DFT results

formula, system, functional, remark, result
alpha-quartz SiO2, "point defect B_{Si}, net spin 2 μB at charge +1 and 1 μB at charge 0, in a metastable form at charge 0", r2SCAN meta-GGA, the same atoms are lower as another defect; one charge would lose its carrier to a band, mass-weighted displacement ΔQ between charge states +1 and 0 2.13 amu^½ Å; largest shift in atomic position between the relaxed +1 and 0 charge states 0.20 angstrom
Si, "point defect Mn_{Si}, charge -2, spin 5/2, about Td symmetry, nucleus: Si with 4 Si at 2.33 to 2.36 Å, 3.87 Å from the atom with the most spin, mean of 12 alike", r2SCAN on HSE06 geometries, "rough, as it's sensitive to the k-mesh; the isotropic part lacks core polarization", Si-29 contact hyperfine constant -5.38 MHz; anisotropic part b of the silicon-29 hyperfine interaction (where A∥ = a + 2b) -0.42 MHz
single gas-phase pair of neutral V and Cu atoms, "lowest electronic state found, spin-unrestricted", scalar-relativistic ωB97M-V, unlike r2SCAN's, twice the total spin projection (2S_z) at 0.5 Å 0.00
"free-standing HfO2 slab (parent phase: monoclinic P21/c, orientation: (-101), cation layers: 8)", with 5 H2O taken up on each face per 35 Å² cell, r2SCAN+rVV10, this method missed its lab check, "surface energy γ (mean of both faces, relative to the crystal and free H2O at 0 K) -0.92 J/m^2; average adsorption energy E_ads per H2O molecule, referenced to the clean slab (negative if favourable) -1.199 eV"
otherwise H-saturated Si(001)(2×1), "reaction SiH2Cl2(g) → SiH2Cl* + Cl* (dissociative adsorption) at the two atoms of one dimer (bare Ge and bare Ge), 2.36 nm² cell", transition-state theory on ωB97M-V//r2SCAN+rVV10, r2SCAN+rVV10 missed its lab check on barriers, "log₁₀ of the rate of crossing the barrier from the gas, per free site, in s⁻¹, at p = 1 Torr and T = 400 °C 1.5; log₁₀ of the rate of crossing the barrier from the gas, per free site, in s⁻¹, at p = 1 Torr and T = 600 °C 1.5; log₁₀ of the rate of crossing the barrier from the gas, per free site, in s⁻¹, at p = 1 Torr and T = 800 °C 1.5; log₁₀ of the rate of crossing the barrier from the gas, per free site, in s⁻¹, at p = 1 Torr and T = 1000 °C 1.6; log10 of the surface reaction rate constant in s⁻¹, starting from the adsorbed state, at 400 °C 8.7; log10 of the surface reaction rate constant in s⁻¹, starting from the adsorbed state, at 600 °C 9.4"
P21/c HfO2 with 75% of the cations replaced by Zr, "stress-free, one quasi-random Zr24Hf8O64 cell", r2SCAN+rVV10, -, shortest lattice parameter of the pseudocubic cell 5.118 angstrom; intermediate pseudocubic lattice constant 5.220 angstrom; largest of the three pseudocubic cell lengths 5.282 angstrom
low-density a-InGaZnO4 (ρ = 5.24 g/cm³), "O atom (bonded to 2 In, 1 Ga and 1 Zn; 2.02 Å from the defect) at interstitial H (charge -1; as a hydroxyl; nearest metals Ga at 2.4 Å, Zn at 2.5 Å, Ga at 2.6 Å, Zn at 2.6 Å and Zn at 3.0 Å)", LAK on r2SCAN geometries, "such values missed their lab check; a learned potential made the glass; metals trap two of the electrons, and in HSE06 such forms are almost never as stable as charge +1; includes a lasting rearrangement of the glass", ¹⁷O quadrupolar coupling constant C_Q -3.07 MHz
elementary step CHC(C)O* + * → CC(C)O* + H* on Mo(111), -, harmonic transition-state theory on rev-vdW-DF2, this method missed its lab check on barriers, "log10 k_f(200 °C) in s⁻¹ 1.1; log10 k_f(300 °C) in s⁻¹ 3.2; log10 k_f(400 °C) in s⁻¹ 4.6; log₁₀(k_−1/s⁻¹), reverse step, per site with θ = 1 for each reacting adsorbate, T = 300 °C 5.4"